Simulation summary

formula & space group & case & theory & remark & γ$_{surf}$ [J m-2] \\
\hline
MgSc$_2$O & No. 160 & (11$\bar{2}$0) facet, 8.0 Å film & LDA & doubtful: it includes the strain energy of another functional's geometry & 1.34 \\
FePd$_6$Au$_5$ & No. 65 & (010) facet, 11.9 Å film & SevenNet-0 (machine-learned potential) & - & 1.05 \\
SSeTeZn₃(100) & Imm2, orthorhombic & film 4.0 angstroms in thickness & rVV10 & doubtful: it includes the strain energy of another functional's geometry & 0.39 \\
SrIn$_2$SnO$_6$ & No. 148 & (11$\bar{2}$0) facet, 5.5 Å film & r²SCAN & - & 1.03 \\
Zr$_2$Ta$_3$Si$_4$ & No. 14 & (010) facet, 6.8 Å film & MACE-MPA-0 (machine-learned potential) & - & 2.40 \\
WPt$_3$ & No. 59 & (100) facet, 6.8 Å film & HSE06 & doubtful: it includes the strain energy of another functional's geometry & 2.15 \\
CaAg$_2$In & No. 194 & (10$\bar{1}$0) facet, 8.2 Å film & SOGGA & doubtful: it includes the strain energy of another functional's geometry & 1.08 \\
WIr$_2$In & No. 123 & (110) facet, 8.1 Å film & PBEsol & - & 2.44 \\
Nb$_3$V & No. 225 & (110) facet, 6.8 Å film & PBEsol & - & 2.38 \\
TiCoNi$_2$Al$_2$ & No. 65 & (010) facet, 12.4 Å film & vdW-DF2 & doubtful: it includes the strain energy of another functional's geometry & 1.06 \\
LuNbO4 & C2/m & (001) surface, 20.2 Å film & PBEsol & - & 1.06 \\
PtGe$_2$ & No. 58 & (110) facet, 16.9 Å film & HSEsol & doubtful: it includes the strain energy of another functional's geometry & 1.04 \\
Ag$_2$Sn$_3$Se$_8$ & No. 12 & (100) facet, 12.5 Å film & PET-MAD-S 1.6 (machine-learned potential) & - & -0.04 \\
Hf$_2$Co$_2$In & No. 127 & (100) facet, 10.6 Å film & LDA & doubtful: it includes the strain energy of another functional's geometry & 2.05 \\
AlSnS$_2$ & No. 166 & (11$\bar{2}$0) facet, 3.5 Å film & HSE06 & doubtful: it includes the strain energy of another functional's geometry & 0.22 \\
TaNb$_2$C$_3$ & No. 129 & (100) facet, 9.4 Å film & HISS+SOC & doubtful: it includes the strain energy of another functional's geometry & 3.50 \\
CuAlGe & No. 216 & (110) facet, 10.1 Å film & PBEsol & - & 1.14 \\
NiTaO$_4$ & No. 109 & (110) facet, 9.3 Å film & r²SCAN & - & 1.09 \\
Fe2Ni3Cu & P4/mmm & (110) surface, 5.3 Å film & EAM (force field) & - & 1.70 \\
CaAu$_3$Zn$_3$ & No. 176 & (0001) facet, 10.5 Å film & SevenNet-0 (machine-learned potential) & - & 0.60 \\
Bi4SeTe5 & C2/m & (010) surface, 4.3 Å film & SevenNet-0 (machine-learned potential) & - & 0.16 \\
Ti4Nb3Pt2 & P-3m1 & (0001) surface, 8.4 Å film & r2SCAN+SOC & - & 3.74 \\
V4AuCuC2 & P-6m2 & (11-20) surface, 7.2 Å film & GAM & doubtful: it includes the strain energy of another functional's geometry & 2.50 \\
In2Ga3P2Sb3 & Cm & (010) surface, 4.2 Å film & r²SCAN & - & 0.44 \\
Ti$_2$Pt$_3$ & No. 63 & (001) facet, 4.6 Å film & MEAM (force field) & doubtful: the cell's symmetry or starting geometry may have kept it from a lower structure & 2.33 \\
HfTe & No. 187 & (11$\bar{2}$0) facet, 5.5 Å film & TM & doubtful: it includes the strain energy of another functional's geometry & 1.17 \\
HgSe & No. 59 & (001) facet, 12.8 Å film & PBEsol+D3 & doubtful: it includes the strain energy of another functional's geometry & 0.42 \\
BaThSb$_2$ & No. 166 & (11$\bar{2}$0) facet, 6.9 Å film & r2SCAN+SOC & doubtful: it includes the strain energy of another functional's geometry & 0.92 \\
Au$_3$Sn$_2$ & No. 43 & (010) facet, 7.0 Å film & LDA & doubtful: it includes the strain energy of another functional's geometry & 0.97 \\
Hf$_3$NbN$_4$ & No. 166 & (11$\bar{2}$0) facet, 7.9 Å film & PET-OMat-S (machine-learned potential) & - & 2.14 \\
LaY$_2$Cu & No. 123 & (110) facet, 4.9 Å film & r²SCAN & - & 0.85 \\
Pd$_6$Ge$_2$S & No. 189 & (10$\bar{1}$0) facet, 17.9 Å film & HSE12s & doubtful: it includes the strain energy of another functional's geometry & 1.27 \\